1. Pt1 S1 Sn1 Te3 (No. 156): LDA (VWN) density of states within about 0.2 eV of the Fermi energy 0.400 states/eV per atom
2. As1 Ga1 Ni1 (No. 216): WC density of states within about 0.2 eV of the Fermi energy 0.334 states/eV per atom, average electron speed at the Fermi level 6.921 10⁵ m/s
3. Mg1 N1 Y3 (No. 221): LDA density of states within about 0.2 eV of the Fermi energy 1.005 states/eV per atom, shear modulus (VRH average) 53.41 GPa, modulus of elasticity (Hill average) 131.9 GPa, elastic stiffness constant C11 149.2 GPa, elastic stiffness constant C12 49.59 GPa, elastic stiffness constant C44 55.96 GPa
4. Ba1 Mg1 Sr1 (No. 216): rSCAN density of states within about 0.2 eV of the Fermi energy 1.667 states/eV per atom, average electron speed at the Fermi level 2.521 10⁵ m/s
5. Hf1 Nb1 Pt1 S6 (No. 156): r²SCAN+rVV10 density of states within about 0.2 eV of the Fermi energy 0.263 states/eV per atom
6. Sb2 Zn1 Zr1 (No. 38), lattice parameters set to ZrAlSb2 values: SCAN density of states within about 0.2 eV of the Fermi energy 0.587 states/eV per atom
7. Al1 Mo4 N2 Ru1 (No. 187): PBEsol density of states within about 0.2 eV of the Fermi energy 0.716 states/eV per atom, shear modulus (VRH average) 103.0 GPa, modulus of elasticity (Hill average) 275.1 GPa, elastic stiffness constant C11 387.1 GPa, elastic stiffness constant C12 209.7 GPa, elastic stiffness constant C13 211.5 GPa
8. Si3 Y2 (No. 44): HSE06 density of states within about 0.2 eV of the Fermi energy 0.259 states/eV per atom, shear modulus (VRH average) 45.32 GPa, modulus of elasticity (Hill average) 115.0 GPa, Poisson's ratio (Voigt–Reuss–Hill average) 0.269, longitudinal acoustic velocity (polycrystalline average) 5.919 km/s, transverse sound velocity vt of the polycrystalline aggregate 3.328 km/s
9. Ba2 F2 Fe1 O2 (No. 139): r2SCAN density of states within about 0.2 eV of the Fermi energy 0.070 states/eV per atom, spin polarization ratio near the Fermi energy -26.61 %, maximum atom-resolved spin moment 3.472 Bohr magnetons
10. Pb5 Si3 (No. 6): rev-vdW-DF2 density of states within about 0.2 eV of the Fermi energy 0.235 states/eV per atom
11. Ir2 Mg1 Sn2 (No. 164): LDA+SOC density of states within about 0.2 eV of the Fermi energy 0.436 states/eV per atom
12. Ba1 Ni1 Se3 (No. 194): TASK density of states within about 0.2 eV of the Fermi energy 0.398 states/eV per atom
13. Mn2FeAl3 (P4/mmm): LDA density of states within about 0.2 eV of the Fermi energy 0.816 states/eV per atom, spin polarization ratio near the Fermi energy -44.86 %, maximum atom-resolved spin moment 1.918 Bohr magnetons
14. Hf2 Mg1 N1 Sc1 (No. 123): PBEsol density of states within about 0.2 eV of the Fermi energy 0.457 states/eV per atom, shear modulus (VRH average) 85.92 GPa, modulus of elasticity (Hill average) 210.8 GPa, elastic stiffness constant C11 272.2 GPa, elastic stiffness constant C12 85.06 GPa, elastic stiffness constant C13 60.74 GPa
15. In2 Mg1 Sr3 (No. 123): rev-vdW-DF2 density of states within about 0.2 eV of the Fermi energy 0.639 states/eV per atom
16. S1 Se1 Ti1 (No. 186): rVV10 density of states within about 0.2 eV of the Fermi energy 0.308 states/eV per atom
17. ScNiCu (Cmcm): LDA density of states within about 0.2 eV of the Fermi energy 0.717 states/eV per atom
18. Cr4N (Cmmm), at 7.5 GPa: WC density of states within about 0.2 eV of the Fermi energy 1.023 states/eV per atom
19. Ge1 Ni1 (No. 129), (110) biaxial strain, ε = -3%: MS2 density of states within about 0.2 eV of the Fermi energy 0.293 states/eV per atom, average electron speed at the Fermi level 5.935 10⁵ m/s
20. Al1 Ta2 Zn1 (No. 38), biaxially strained by +3% in the (001) plane, cell otherwise fixed: PBEsol density of states within about 0.2 eV of the Fermi energy 0.499 states/eV per atom, average electron speed at the Fermi level 3.779 10⁵ m/s, elastic strain energy 35.67 meV atom⁻¹, mean in-plane stress σ∥ (positive = tensile) 11.10 GPa
21. Rh1 W4 (No. 166): PBEsol density of states within about 0.2 eV of the Fermi energy 1.135 states/eV per atom, shear modulus (VRH average) 109.1 GPa, modulus of elasticity (Hill average) 292.5 GPa, elastic stiffness constant C11 471.1 GPa, elastic stiffness constant C12 265.4 GPa, elastic stiffness constant C13 183.5 GPa
22. Y2Ni2Ga (Immm), -1.5% biaxial strain in the (001) plane: PBEsol density of states within about 0.2 eV of the Fermi energy 0.754 states/eV per atom, elastic strain energy 3.864 meV atom⁻¹, mean in-plane stress σ∥ (positive = tensile) -2.290 GPa
23. Cu2 Si2 Zr1 (No. 139): LAK density of states within about 0.2 eV of the Fermi energy 0.235 states/eV per atom
24. Al4 Ni2 Ta1 Ti1 (No. 25), ε_[001] = -1%, uniaxial: LDA density of states within about 0.2 eV of the Fermi energy 0.740 states/eV per atom